Relaxed structures from a DFT study of Cr on Ge's site in Ge4SeS3 (P-1)

They can include metastable forms and reference structures, such as a clean host or a free molecule. Learned potentials proposed many of the starting structures, and made any amorphous part.

A periodic cell (CrGe31S24Se8, charge +4), relaxed in r2SCAN+rVV10 with forces of up to 0.14 eV/Å left:
64
Lattice="2.3529 -11.3034 -0.0003 -11.5463 -0.0593 -0.0006 -3.515 2.8268 -10.6645" pbc="T T T"
Ge -1.392 -7.377 -10.027
Ge -10.419 -4.336 -9.817
Ge -7.941 -1.757 -9.478
Ge -5.703 0.952 -9.407
S -3.587 -7.932 -9.256
Ge -6.869 -7.406 -9.323
S -12.805 -4.958 -9.346
Ge -11.473 1.047 -9.255
S -10.353 -2.041 -9.209
Ge -2.185 -1.808 -9.202
Ge -4.426 -4.654 -9.085
S -8.053 0.61 -9.072
S -9.276 -7.807 -9.024
S -13.827 0.529 -8.884
S -6.847 -5.01 -8.83
S -4.491 -2.282 -8.841
Cr -1.124 -4.985 -7.261
Se -0.797 -7.496 -7.22
S -10.296 -4.863 -7.217
S -5.202 0.676 -6.997
Se -6.26 -7.82 -6.869
S -3.375 -5.219 -6.873
Se -7.533 -2.144 -6.933
S -10.891 0.56 -6.923
Ge -3.707 -7.606 -6.842
Ge -9.859 -7.227 -6.79
Se -1.456 -2.626 -6.842
Ge -10.612 -1.837 -6.796
Ge -8.511 0.953 -6.658
Ge -7.648 -4.602 -6.576
Ge -2.904 1.15 -6.59
Ge -5.031 -1.725 -6.469
Ge -9.86 -9.53 -3.962
Ge -4.138 -9.511 -4.008
Ge -8.844 -1.151 -3.996
Ge -7.706 -6.812 -3.904
Ge -2.001 -6.682 -3.891
Ge -5.308 -3.891 -3.946
Ge -11.129 -3.821 -3.883
Ge -3.08 -1.097 -3.943
Se -11.006 -6.361 -3.753
S -1.777 -9.1 -3.69
Se -12.129 -0.745 -3.662
Se -6.343 -0.739 -3.738
S -7.508 -9.208 -3.613
Se -5.205 -6.406 -3.646
S -8.736 -3.542 -3.641
S -2.958 -3.475 -3.599
S -4.59 -9.203 -1.596
S 1.081 -9.099 -1.583
S -5.81 -3.53 -1.618
S -9.216 -0.743 -1.587
S -3.504 -0.643 -1.629
S -8.131 -6.33 -1.532
S -2.352 -6.312 -1.483
S -0.038 -3.452 -1.473
Ge -6.954 -9.64 -1.308
Ge -1.341 -9.529 -1.333
Ge 0.983 -6.645 -1.291
Ge -8.197 -3.879 -1.287
Ge -11.536 -1.127 -1.251
Ge -4.687 -6.834 -1.216
Ge -2.452 -3.868 -1.242
Ge -5.853 -1.113 -1.221

A periodic cell (CrGe31S24Se8, charge +4, atomic moments summing to 1.9 μB), relaxed in r2SCAN+rVV10 with forces of up to 0.15 eV/Å left:
64
Lattice="2.3529 -11.3034 -0.0003 -11.5463 -0.0593 -0.0006 -3.515 2.8268 -10.6645" pbc="T T T"
Ge -1.233 -7.347 -9.81
Ge -10.378 -4.519 -9.692
Ge -7.98 -1.78 -9.492
Ge -6.843 -7.428 -9.36
Ge -5.701 1.016 -9.447
S -12.747 -4.982 -9.332
Ge -13.703 -1.878 -9.263
Ge -11.434 0.991 -9.297
S -3.493 -7.899 -9.165
Ge -4.428 -4.692 -9.192
S -10.336 -2.148 -9.156
S -9.206 -7.907 -9.062
S -8.028 0.604 -9.057
S -4.502 -2.275 -8.974
S -6.867 -5.029 -8.908
S -13.785 0.531 -8.933
Se -0.669 -7.62 -7.185
S -10.129 -4.99 -7.206
S -5.153 0.59 -7.097
Cr -1.171 -4.969 -7.049
Se -7.472 -2.159 -7.01
S -10.857 0.563 -6.975
Se -6.274 -7.834 -6.894
S -3.582 -5.157 -6.915
Se -1.521 -2.453 -6.864
Ge -9.736 -7.354 -6.76
Ge -3.734 -7.541 -6.726
Ge -10.638 -1.845 -6.734
Ge -8.513 0.964 -6.659
Ge -7.61 -4.633 -6.633
Ge -4.956 -1.81 -6.649
Ge -2.881 1.086 -6.632
Ge -4.185 -9.482 -3.987
Ge -5.321 -3.858 -3.982
Ge -11.137 -3.841 -3.961
Ge -8.895 -1.079 -3.992
Ge -9.926 -9.502 -3.904
Ge -7.718 -6.748 -3.901
Ge -1.967 -6.687 -3.928
Ge -3.11 -1.073 -3.947
Se -10.975 -6.372 -3.757
S -1.823 -9.09 -3.664
Se -5.201 -6.365 -3.673
Se -6.408 -0.698 -3.691
S -8.792 -3.464 -3.642
S -2.988 -3.444 -3.572
Se -12.176 -0.729 -3.605
S -7.566 -9.149 -3.542
S -4.64 -9.165 -1.585
S 1.044 -9.098 -1.563
S -5.864 -3.482 -1.629
S -0.053 -3.479 -1.564
S -9.28 -0.685 -1.595
S -3.568 -0.616 -1.618
S -8.139 -6.293 -1.54
S -2.316 -6.298 -1.538
Ge -6.982 -9.596 -1.253
Ge -1.356 -9.507 -1.292
Ge 1.005 -6.651 -1.256
Ge -8.223 -3.867 -1.264
Ge -4.668 -6.759 -1.225
Ge -2.429 -3.888 -1.24
Ge -11.595 -1.161 -1.191
Ge -5.906 -1.09 -1.209

A periodic cell (CrGe31S24Se8, charge +2), relaxed in r2SCAN+rVV10 with forces of up to 0.13 eV/Å left:
64
Lattice="2.3529 -11.3034 -0.0003 -11.5463 -0.0593 -0.0006 -3.515 2.8268 -10.6645" pbc="T T T"
Ge -1.262 -7.434 -9.762
Ge -10.343 -4.481 -9.606
Ge -6.872 -7.409 -9.366
S -12.764 -4.996 -9.363
Ge -7.959 -1.772 -9.437
Ge -5.701 0.956 -9.367
Ge -2.209 -1.775 -9.266
Ge -11.481 1.01 -9.272
S -3.516 -7.925 -9.177
Ge -4.513 -4.631 -9.176
S -10.346 -2.142 -9.15
S -8.072 0.619 -9.065
S -9.243 -7.857 -9.042
S -4.551 -2.24 -8.954
S -6.933 -4.999 -8.87
S -13.856 0.56 -8.897
Cr -1.218 -4.95 -7.254
Se -0.7 -7.504 -7.131
S -10.243 -4.971 -7.149
S -3.477 -5.186 -6.981
S -5.222 0.629 -6.966
Se -6.301 -7.801 -6.911
Se -1.509 -2.563 -6.891
Se -7.525 -2.13 -6.898
S -10.929 0.567 -6.948
Ge -3.757 -7.557 -6.754
Ge -9.748 -7.329 -6.746
Ge -10.66 -1.841 -6.728
Ge -8.549 0.975 -6.669
Ge -7.689 -4.605 -6.585
Ge -4.99 -1.79 -6.583
Ge -2.934 1.148 -6.58
Ge -9.891 -9.531 -3.967
Ge -4.148 -9.507 -4.001
Ge -8.824 -1.132 -3.988
Ge -3.077 -1.081 -3.952
Ge -7.714 -6.782 -3.927
Ge -1.975 -6.668 -3.918
Ge -5.322 -3.853 -3.941
Ge -11.102 -3.822 -3.899
Se -10.98 -6.366 -3.772
S -1.782 -9.081 -3.698
Se -5.196 -6.379 -3.708
Se -12.121 -0.755 -3.687
Se -6.32 -0.733 -3.726
S -7.527 -9.187 -3.645
S -8.716 -3.529 -3.631
S -2.954 -3.464 -3.624
S -4.597 -9.172 -1.608
S 1.107 -9.105 -1.599
S -8.11 -6.347 -1.551
S -5.803 -3.525 -1.588
S -9.217 -0.717 -1.591
S -3.487 -0.628 -1.616
S -2.332 -6.288 -1.534
S -0.029 -3.452 -1.511
Ge -6.969 -9.603 -1.323
Ge -1.292 -9.513 -1.332
Ge -4.697 -6.772 -1.251
Ge 1.01 -6.669 -1.307
Ge -8.191 -3.916 -1.266
Ge -2.445 -3.849 -1.269
Ge -11.552 -1.111 -1.246
Ge -5.849 -1.096 -1.222

A periodic cell (CrGe31S24Se8, charge +2, atomic moments summing to 1.9 μB), relaxed in r2SCAN+rVV10 with forces of up to 0.13 eV/Å left:
64
Lattice="2.3529 -11.3034 -0.0003 -11.5463 -0.0593 -0.0006 -3.515 2.8268 -10.6645" pbc="T T T"
Ge -1.206 -7.402 -9.705
Ge -10.329 -4.567 -9.571
Ge -6.89 -7.411 -9.375
Ge -7.993 -1.773 -9.446
Ge -5.716 1.005 -9.403
S -12.72 -5.021 -9.308
Ge -2.184 -1.818 -9.281
Ge -11.475 0.998 -9.29
Ge -4.467 -4.681 -9.223
S -9.262 -7.878 -9.061
S -3.505 -7.896 -9.149
S -10.363 -2.164 -9.125
S -8.066 0.628 -9.053
S -4.542 -2.269 -8.998
S -6.923 -4.998 -8.922
S -13.834 0.545 -8.933
Se -0.697 -7.608 -7.092
S -10.149 -4.979 -7.103
Cr -1.228 -4.962 -7.028
S -10.911 0.584 -6.967
S -5.187 0.597 -7.03
Se -6.326 -7.804 -6.91
S -3.63 -5.13 -6.932
Se -1.561 -2.451 -6.863
Se -7.492 -2.139 -6.933
Ge -3.787 -7.514 -6.721
Ge -9.746 -7.359 -6.744
Ge -10.677 -1.827 -6.723
Ge -4.97 -1.817 -6.652
Ge -8.546 0.989 -6.659
Ge -7.601 -4.621 -6.626
Ge -2.899 1.065 -6.615
Ge -4.172 -9.481 -3.98
Ge -5.314 -3.853 -3.975
Ge -8.863 -1.109 -3.987
Ge -3.101 -1.072 -3.966
Ge -9.909 -9.515 -3.948
Ge -7.698 -6.762 -3.928
Ge -1.927 -6.669 -3.937
Ge -11.097 -3.855 -3.948
Se -10.937 -6.387 -3.751
S -1.798 -9.076 -3.697
Se -5.175 -6.368 -3.739
Se -12.156 -0.74 -3.684
Se -6.368 -0.707 -3.71
S -7.549 -9.166 -3.628
S -8.742 -3.502 -3.643
S -2.965 -3.448 -3.617
S -4.625 -9.169 -1.595
S 1.102 -9.11 -1.587
S -8.09 -6.329 -1.552
S -2.304 -6.286 -1.572
S -5.813 -3.507 -1.609
S -0.024 -3.474 -1.576
S -9.259 -0.69 -1.6
S -3.519 -0.614 -1.626
Ge -6.997 -9.579 -1.298
Ge -1.301 -9.496 -1.325
Ge -10.501 -6.734 -1.258
Ge -4.681 -6.739 -1.261
Ge -8.187 -3.905 -1.265
Ge -2.413 -3.868 -1.273
Ge -11.59 -1.141 -1.241
Ge -5.866 -1.091 -1.226

A periodic cell (CrGe31S24Se8, atomic moments summing to 3.3 μB), relaxed in r2SCAN+rVV10 with forces of up to 0.11 eV/Å left:
64
Lattice="2.3529 -11.3034 -0.0003 -11.5463 -0.0593 -0.0006 -3.515 2.8268 -10.6645" pbc="T T T"
Ge -6.887 -7.433 -9.427
Ge -7.983 -1.821 -9.406
Ge -11.452 1.021 -9.351
Ge -5.666 1.051 -9.361
Ge -1.162 -7.179 -9.287
Ge -4.522 -4.673 -9.268
Ge -13.707 -1.834 -9.331
Ge -10.506 -4.632 -9.195
S -9.251 -7.866 -9.068
S -3.49 -7.835 -9.052
S -6.961 -5.022 -9.063
S -4.551 -2.228 -9.076
S -13.833 0.629 -9.075
S -8.051 0.608 -9.083
S -10.364 -2.203 -9.047
S -12.84 -4.906 -8.537
S -10.886 0.635 -6.993
S -5.135 0.629 -7.021
Se -6.398 -7.849 -6.934
Se -0.605 -7.741 -6.885
S -4.232 -5.097 -6.903
S -9.777 -5.041 -6.931
Se -7.48 -2.169 -6.923
Se -1.664 -1.931 -6.829
Ge -9.637 -7.448 -6.691
Ge -3.919 -7.443 -6.676
Ge -7.383 -4.702 -6.683
Ge -4.973 -1.769 -6.74
Ge -10.73 -1.742 -6.682
Ge -8.533 0.97 -6.714
Ge -2.765 1.03 -6.707
Cr -2.071 -4.328 -6.269
Ge -5.357 -3.92 -4.082
Ge -3.035 -1.05 -4.091
Ge -9.896 -9.549 -3.964
Ge -4.163 -9.513 -3.971
Ge -1.887 -6.74 -4
Ge -11.044 -3.92 -4.026
Ge -8.844 -1.123 -3.977
Ge -7.698 -6.802 -3.949
S -2.91 -3.544 -3.941
Se -6.34 -0.732 -3.752
S -7.533 -9.192 -3.659
S -1.783 -9.126 -3.704
Se -10.928 -6.44 -3.723
Se -5.188 -6.421 -3.74
S -8.693 -3.535 -3.69
Se -12.095 -0.76 -3.711
S -5.743 -3.544 -1.682
S -0.009 -3.511 -1.66
S -3.456 -0.69 -1.686
S -4.615 -9.167 -1.592
S 1.144 -9.128 -1.591
S -8.08 -6.364 -1.565
S -2.312 -6.306 -1.637
S -9.23 -0.715 -1.598
Ge -2.386 -3.902 -1.458
Ge -7.012 -9.592 -1.286
Ge -1.238 -9.567 -1.341
Ge -8.137 -3.938 -1.32
Ge -5.808 -1.131 -1.278
Ge -10.47 -6.77 -1.233
Ge -4.696 -6.746 -1.242
Ge -11.598 -1.147 -1.221

A periodic cell (CrGe31S24Se8, charge -2), relaxed in r2SCAN+rVV10:
64
Lattice="2.3529 -11.3034 -0.0003 -11.5463 -0.0593 -0.0006 -3.515 2.8268 -10.6645" pbc="T T T"
Ge -6.752 -7.453 -9.396
Ge -12.577 -7.358 -9.381
Ge -8.009 -1.808 -9.411
Ge -10.34 -4.686 -9.319
Ge -13.644 -1.954 -9.252
Ge -11.415 0.95 -9.349
Ge -5.646 1.075 -9.337
Ge -4.308 -4.681 -9.152
S -9.147 -7.916 -9.1
S -6.756 -5.041 -9.056
S -4.507 -2.249 -9.069
S -8.049 0.625 -9.072
S -3.407 -7.808 -9.015
S -10.385 -2.244 -9.019
S -13.777 0.501 -9.049
S -12.6 -5.067 -8.764
S -9.634 -5.1 -7.012
S -10.886 0.59 -6.999
S -5.101 0.617 -7.011
Se -6.298 -7.836 -6.915
Se -0.49 -7.827 -6.948
Se -7.451 -2.192 -6.949
S -3.943 -4.983 -6.751
Ge -9.528 -7.495 -6.739
Ge -7.281 -4.721 -6.682
Se -1.718 -2.153 -6.72
Ge -4.941 -1.79 -6.741
Ge -8.519 0.95 -6.698
Ge -2.713 0.957 -6.666
Ge -3.761 -7.344 -6.608
Ge -10.79 -1.836 -6.65
Cr -1.964 -4.347 -5.554
Ge -1.776 -6.338 -4.166
Ge -11.508 -4.144 -4.163
Ge -9.945 -9.533 -3.968
Ge -4.14 -9.446 -4.003
Ge -7.71 -6.774 -3.977
Ge -5.509 -3.841 -4.044
Ge -8.981 -1.147 -3.993
Ge -3.183 -0.96 -4.039
S -3.091 -3.407 -3.859
Se -6.432 -0.704 -3.773
S -7.565 -9.177 -3.664
S -1.815 -9.006 -3.747
Se -10.859 -6.509 -3.693
Se -5.215 -6.363 -3.734
S -8.928 -3.512 -3.744
Se -12.184 -0.753 -3.74
S -2.342 -6.179 -1.772
S -0.202 -3.528 -1.775
S -5.909 -3.504 -1.664
S -4.613 -9.161 -1.612
S 1.136 -9.175 -1.588
S -8.088 -6.324 -1.597
S -9.307 -0.7 -1.603
S -3.562 -0.61 -1.649
Ge -1.306 -9.463 -1.421
Ge -8.338 -3.888 -1.415
Ge -2.545 -3.828 -1.42
Ge -7.021 -9.572 -1.307
Ge -4.667 -6.729 -1.282
Ge -5.929 -1.08 -1.312
Ge -0.148 -1.11 -1.285
Ge -10.442 -6.812 -1.188

A periodic cell (CrGe31S24Se8, charge -2, atomic moments summing to 3.4 μB), relaxed in r2SCAN+rVV10 with forces of up to 0.15 eV/Å left:
64
Lattice="2.3529 -11.3034 -0.0003 -11.5463 -0.0593 -0.0006 -3.515 2.8268 -10.6645" pbc="T T T"
Ge -12.618 -7.462 -9.539
Ge -6.85 -7.458 -9.408
Ge -10.248 -4.68 -9.422
Ge -7.984 -1.789 -9.409
Ge -5.694 1.081 -9.372
S -12.606 -5.089 -9.251
Ge -13.697 -1.877 -9.265
Ge -11.476 0.994 -9.344
Ge -4.459 -4.687 -9.211
S -9.242 -7.886 -9.084
S -3.47 -7.81 -9.108
S -10.354 -2.244 -9.099
S -8.082 0.629 -9.074
S -6.895 -5.035 -9.042
S -4.538 -2.23 -9.028
S -13.841 0.573 -8.998
Se -0.651 -7.6 -6.964
S -9.798 -5.046 -7.017
S -10.942 0.574 -7.008
S -5.187 0.662 -7.007
Se -6.4 -7.84 -6.92
S -4.043 -5.075 -6.879
Cr -1.607 -4.919 -6.866
Se -7.479 -2.171 -6.917
Se -1.651 -2.28 -6.82
Ge -9.64 -7.445 -6.706
Ge -3.843 -7.419 -6.685
Ge -7.403 -4.711 -6.678
Ge -10.773 -1.851 -6.714
Ge -4.973 -1.751 -6.692
Ge -8.582 0.955 -6.69
Ge -2.828 1.086 -6.643
Ge -9.953 -9.496 -3.986
Ge -4.169 -9.451 -4.002
Ge -7.728 -6.731 -3.998
Ge -1.93 -6.633 -4.012
Ge -11.11 -3.885 -3.974
Ge -5.314 -3.845 -3.977
Ge -8.878 -1.107 -3.97
Ge -3.097 -1.069 -3.968
Se -12.133 -0.744 -3.76
Se -6.365 -0.695 -3.759
S -7.563 -9.142 -3.689
S -1.788 -9.067 -3.716
Se -10.933 -6.41 -3.714
Se -5.174 -6.374 -3.738
S -8.718 -3.511 -3.672
S -2.948 -3.466 -3.635
S -4.629 -9.155 -1.609
S 1.125 -9.143 -1.604
S -8.075 -6.34 -1.603
S -2.316 -6.295 -1.6
S -5.812 -3.505 -1.602
S -0.029 -3.499 -1.601
S -9.276 -0.683 -1.594
S -3.505 -0.624 -1.593
Ge -7.033 -9.548 -1.329
Ge -1.286 -9.483 -1.335
Ge -8.21 -3.928 -1.305
Ge -2.425 -3.893 -1.281
Ge -11.656 -1.127 -1.266
Ge -5.875 -1.08 -1.263
Ge -10.455 -6.779 -1.182
Ge -4.704 -6.73 -1.243

A periodic cell (CrGe31S24Se8, charge -1, atomic moments summing to 3.9 μB), relaxed in r2SCAN+rVV10 with forces of up to 0.18 eV/Å left:
64
Lattice="2.3529 -11.3034 -0.0003 -11.5463 -0.0593 -0.0006 -3.515 2.8268 -10.6645" pbc="T T T"
Ge -6.872 -7.425 -9.425
Ge -8.022 -1.802 -9.405
Ge -11.47 1.03 -9.371
Ge -5.656 1.067 -9.35
Ge -1.108 -7.227 -9.324
Ge -10.454 -4.661 -9.256
Ge -4.498 -4.664 -9.276
Ge -13.734 -1.824 -9.34
S -9.236 -7.863 -9.09
S -3.47 -7.826 -9.055
S -6.951 -5.018 -9.094
S -10.395 -2.214 -9.057
S -4.584 -2.212 -9.093
S -13.847 0.645 -9.092
S -8.056 0.629 -9.088
S -12.732 -4.994 -8.583
S -9.741 -5.042 -6.97
S -10.913 0.647 -7.017
S -5.129 0.626 -7.016
Se -6.389 -7.85 -6.94
Se -0.578 -7.778 -6.905
S -4.219 -5.035 -6.943
Se -7.477 -2.188 -6.94
Se -1.728 -1.979 -6.875
Ge -9.621 -7.441 -6.712
Ge -3.908 -7.361 -6.694
Ge -7.354 -4.719 -6.703
Ge -10.814 -1.751 -6.702
Ge -4.967 -1.777 -6.75
Ge -8.557 0.961 -6.72
Ge -2.741 0.992 -6.708
Cr -1.965 -4.461 -6.074
Ge -11.096 -3.908 -4.054
Ge -9.92 -9.528 -3.967
Ge -4.138 -9.513 -3.986
Ge -7.709 -6.783 -3.952
Ge -1.888 -6.728 -4.044
Ge -5.36 -3.892 -4.035
Ge -8.853 -1.136 -3.971
Ge -3.054 -1.061 -4.047
S -2.923 -3.527 -3.807
S -7.551 -9.179 -3.66
S -1.764 -9.151 -3.697
Se -10.938 -6.419 -3.724
Se -5.199 -6.4 -3.723
S -8.694 -3.534 -3.678
Se -12.108 -0.745 -3.735
Se -6.346 -0.73 -3.738
S -0.028 -3.505 -1.656
S -4.613 -9.181 -1.604
S 1.149 -9.134 -1.585
S -8.084 -6.347 -1.565
S -2.315 -6.31 -1.643
S -5.755 -3.541 -1.635
S -9.242 -0.7 -1.595
S -3.452 -0.679 -1.639
Ge -2.412 -3.902 -1.396
Ge -7.01 -9.58 -1.29
Ge -1.236 -9.552 -1.329
Ge -8.167 -3.92 -1.318
Ge -5.808 -1.127 -1.258
Ge -10.465 -6.767 -1.219
Ge -4.675 -6.766 -1.226
Ge -11.616 -1.145 -1.236

A periodic cell (CrGe31S24Se8, charge +1, atomic moments summing to 2.6 μB), relaxed in r2SCAN+rVV10 with forces of up to 0.14 eV/Å left:
64
Lattice="2.3529 -11.3034 -0.0003 -11.5463 -0.0593 -0.0006 -3.515 2.8268 -10.6645" pbc="T T T"
Ge -1.166 -7.415 -9.646
Ge -10.326 -4.554 -9.549
Ge -6.883 -7.39 -9.363
Ge -8.011 -1.765 -9.438
Ge -5.706 0.989 -9.377
S -12.707 -5.027 -9.287
Ge -2.209 -1.805 -9.315
Ge -11.49 1.023 -9.302
Ge -4.476 -4.665 -9.224
S -3.488 -7.893 -9.135
S -9.261 -7.84 -9.063
S -10.39 -2.156 -9.129
S -8.088 0.64 -9.065
S -4.573 -2.261 -9.01
S -13.869 0.572 -8.966
S -6.924 -4.979 -8.911
S -10.144 -4.963 -7.086
Se -0.687 -7.584 -7.035
Cr -1.246 -4.922 -7.003
S -10.939 0.613 -6.975
S -5.194 0.615 -6.985
Se -6.325 -7.793 -6.908
S -3.645 -5.121 -6.932
Se -1.601 -2.413 -6.872
Se -7.514 -2.122 -6.913
Ge -3.784 -7.509 -6.727
Ge -9.725 -7.346 -6.743
Ge -10.714 -1.796 -6.723
Ge -4.987 -1.803 -6.651
Ge -8.563 0.99 -6.676
Ge -7.594 -4.599 -6.608
Ge -2.885 1.06 -6.638
Ge -9.902 -9.535 -3.956
Ge -4.153 -9.505 -3.984
Ge -5.319 -3.865 -3.968
Ge -8.855 -1.112 -3.973
Ge -3.09 -1.084 -3.962
Ge -7.702 -6.776 -3.934
Ge -1.925 -6.694 -3.935
Ge -11.115 -3.867 -3.933
S -1.777 -9.096 -3.698
Se -10.94 -6.402 -3.738
Se -5.183 -6.381 -3.735
S -8.747 -3.52 -3.664
Se -12.129 -0.76 -3.745
Se -6.342 -0.73 -3.728
S -7.537 -9.176 -3.649
S -2.963 -3.474 -3.641
S -4.606 -9.176 -1.596
S 1.132 -9.133 -1.584
S -8.098 -6.334 -1.562
S -2.309 -6.303 -1.58
S -5.806 -3.521 -1.609
S -0.024 -3.494 -1.579
S -9.237 -0.694 -1.586
S -3.479 -0.638 -1.607
Ge -6.985 -9.586 -1.308
Ge -1.272 -9.522 -1.32
Ge -10.493 -6.762 -1.253
Ge -4.678 -6.758 -1.262
Ge -8.196 -3.9 -1.291
Ge -2.427 -3.876 -1.295
Ge -11.606 -1.132 -1.274
Ge -5.848 -1.095 -1.238

A periodic cell (CrGe31S24Se8, charge +4), relaxed in r2SCAN+rVV10 with forces of up to 0.17 eV/Å left:
64
Lattice="2.3529 -11.3034 -0.0003 -11.5463 -0.0593 -0.0006 -3.515 2.8268 -10.6645" pbc="T T T"
Ge -6.829 -7.16 -9.962
Ge -4.586 -4.469 -9.671
Ge -2.414 -1.619 -9.638
Ge -7.957 -1.822 -9.407
Ge -11.653 1.128 -9.403
Ge -5.543 0.833 -9.273
S -6.899 -4.924 -9.155
Ge -10.053 -4.672 -9.239
S -2.796 -8.059 -9.073
S -9.808 -7.749 -9.071
S -10.334 -2.305 -9.078
S -4.677 -2.116 -9.115
S -7.974 0.586 -9.107
S -12.323 -5.595 -9.03
S -14.039 0.916 -8.952
Cr -12.099 -7.771 -8.782
Se -6.26 -7.79 -7.368
S -3.857 -5.074 -7.267
Se -1.756 -2.141 -7.148
S -10.973 0.687 -7.12
Ge -3.798 -7.432 -6.918
S -9.605 -5.018 -6.894
Se -7.476 -2.207 -6.905
S -5.169 0.537 -6.863
Ge -1.601 -4.644 -6.828
Ge -10.815 -1.719 -6.75
Ge -8.576 1.047 -6.811
Ge -9.545 -7.376 -6.691
Ge -7.198 -4.711 -6.681
Ge -4.991 -1.884 -6.662
Se -0.586 -7.765 -6.528
Ge -2.868 0.875 -6.537
Ge -7.736 -6.799 -3.953
Ge -5.32 -3.865 -4.009
Ge -8.846 -1.154 -4.007
Ge -3.062 -1.086 -4.007
Ge -9.985 -9.502 -3.912
Ge -4.173 -9.542 -3.921
Ge -11.095 -3.878 -3.937
Ge -1.997 -6.675 -3.784
Se -5.207 -6.405 -3.791
Se -12.137 -0.735 -3.787
S -7.598 -9.182 -3.688
S -2.95 -3.475 -3.714
Se -6.34 -0.758 -3.714
Se -11.016 -6.379 -3.581
S -8.724 -3.555 -3.636
S -1.841 -9.101 -3.479
S -4.722 -9.163 -1.559
S -8.096 -6.365 -1.581
S -5.78 -3.558 -1.632
S -0.071 -3.437 -1.577
S -9.29 -0.702 -1.644
S -3.469 -0.676 -1.636
S 1.099 -9.149 -1.487
S -2.419 -6.258 -1.473
Ge -7.127 -9.607 -1.349
Ge -1.213 -9.647 -1.252
Ge -4.818 -6.719 -1.257
Ge -8.159 -3.919 -1.307
Ge -2.482 -3.793 -1.307
Ge -5.862 -1.165 -1.263
Ge -11.666 -1.082 -1.313
Ge -10.427 -6.781 -1.17

A periodic cell (CrGe31S24Se8, charge +4, atomic moments summing to 3.3 μB), relaxed in r2SCAN+rVV10:
64
Lattice="2.3529 -11.3034 -0.0003 -11.5463 -0.0593 -0.0006 -3.515 2.8268 -10.6645" pbc="T T T"
Cr -1.301 -7.261 -10.054
Ge -6.767 -7.451 -9.462
Ge -2.333 -1.744 -9.511
Ge -10.165 -4.67 -9.407
Ge -4.548 -4.537 -9.445
Ge -7.981 -1.807 -9.427
Ge -11.367 0.914 -9.411
Ge -5.69 1.002 -9.411
S -12.585 -5.086 -9.253
S -9.086 -7.955 -9.178
S -3.439 -7.878 -9.207
S -13.794 0.529 -9.197
S -6.855 -5.035 -9.106
S -4.634 -2.165 -9.097
S -8.049 0.586 -9.055
S -10.31 -2.287 -9.046
Se -0.544 -7.79 -7.588
S -3.947 -5.051 -7.179
S -9.707 -5.108 -7.061
Se -1.707 -2.191 -7.129
S -10.893 0.543 -7.062
S -5.141 0.646 -7.057
Se -6.26 -7.86 -7.008
Se -7.464 -2.21 -6.956
Ge -9.687 -7.516 -6.868
Ge -1.577 -4.737 -6.86
Ge -2.788 1.103 -6.851
Ge -3.724 -7.448 -6.832
Ge -7.335 -4.744 -6.696
Ge -10.767 -1.846 -6.714
Ge -4.971 -1.745 -6.673
Ge -8.527 0.931 -6.702
Ge -5.375 -3.829 -3.997
Ge -8.839 -1.158 -4.008
Ge -4.168 -9.454 -3.89
Ge -7.776 -6.774 -3.903
Ge -11.13 -3.89 -3.85
Ge -3.133 -1.003 -3.939
Ge -9.923 -9.47 -3.849
Ge -1.908 -6.701 -3.819
Se -5.264 -6.355 -3.701
S -3.009 -3.419 -3.665
Se -6.357 -0.684 -3.661
S -8.753 -3.543 -3.554
Se -12.163 -0.674 -3.632
S -7.573 -9.174 -3.529
S -1.824 -9.061 -3.423
Se -11.035 -6.339 -3.236
S -5.83 -3.513 -1.593
S -9.217 -0.757 -1.63
S -4.757 -9.152 -1.522
S -8.048 -6.347 -1.485
S -2.46 -6.194 -1.541
S -0.14 -3.333 -1.512
S -3.505 -0.655 -1.542
S 1.152 -9.138 -1.35
Ge -2.565 -3.764 -1.295
Ge -7.047 -9.713 -1.238
Ge -4.799 -6.695 -1.203
Ge -8.17 -3.937 -1.233
Ge -11.549 -1.051 -1.223
Ge -5.863 -1.112 -1.194
Ge -1.295 -9.589 -1.078
Ge -10.274 -6.806 -0.759

A periodic cell (CrGe31S24Se8, charge +2), relaxed in r2SCAN+rVV10 with forces of up to 0.15 eV/Å left:
64
Lattice="2.3529 -11.3034 -0.0003 -11.5463 -0.0593 -0.0006 -3.515 2.8268 -10.6645" pbc="T T T"
Cr -1.507 -7.1 -9.92
Ge -10.351 -4.618 -9.458
Ge -5.725 1.039 -9.465
Ge -6.766 -7.427 -9.402
Ge -4.561 -4.553 -9.379
Ge -8.014 -1.805 -9.415
Ge -2.219 -1.794 -9.387
S -12.797 -4.991 -9.275
Ge -11.338 0.922 -9.318
S -3.462 -7.804 -9.194
S -9.087 -7.935 -9.118
S -6.917 -5.001 -9.059
S -10.391 -2.229 -9.071
S -4.616 -2.147 -9.065
S -13.762 0.53 -9.129
S -8.071 0.618 -9.08
Se -0.6 -7.683 -7.765
S -9.796 -5.042 -7.094
S -5.163 0.719 -7.085
S -3.996 -4.972 -7.003
Se -6.286 -7.828 -6.897
Ge -9.75 -7.419 -6.873
Ge -1.627 -4.661 -6.884
Se -7.503 -2.154 -6.917
Se -1.735 -2.124 -6.885
S -10.87 0.575 -6.946
Ge -2.841 1.197 -6.893
Ge -3.798 -7.346 -6.829
Ge -7.418 -4.688 -6.701
Ge -10.743 -1.838 -6.685
Ge -4.998 -1.695 -6.709
Ge -8.479 0.941 -6.688
Ge -5.317 -3.844 -3.97
Ge -8.856 -1.133 -3.965
Ge -4.177 -9.487 -3.885
Ge -7.695 -6.808 -3.916
Ge -1.931 -6.71 -3.88
Ge -11.106 -3.903 -3.898
Ge -3.052 -1.07 -3.935
Ge -9.83 -9.589 -3.819
Se -5.185 -6.376 -3.723
Se -6.357 -0.706 -3.702
S -1.79 -9.104 -3.6
Se -10.952 -6.443 -3.647
S -8.744 -3.528 -3.636
S -2.947 -3.462 -3.624
Se -12.095 -0.767 -3.531
S -7.515 -9.196 -3.447
S -8.066 -6.317 -1.562
S -5.8 -3.521 -1.603
S -3.507 -0.65 -1.585
S -4.666 -9.184 -1.491
S -2.346 -6.28 -1.535
S -0.029 -3.431 -1.505
S -9.197 -0.752 -1.543
S 1.222 -9.174 -1.354
Ge -8.176 -3.894 -1.276
Ge -2.441 -3.851 -1.254
Ge -1.284 -9.568 -1.244
Ge -10.398 -6.747 -1.152
Ge -4.731 -6.736 -1.211
Ge -5.872 -1.117 -1.218
Ge -7.019 -9.706 -1.104
Ge -11.513 -1.093 -1.061
